HSE06 gives CrB-type nickel monoboride (applied [100]–[010] shear of +2.25%) (remark: without LO-TO splitting) an ω_max(Γ) of 797 cm⁻¹.
PBEsol+D3 predicts that CaGaPO (P3m1, #156) has a volume per atom of 17.6 Å³/atom.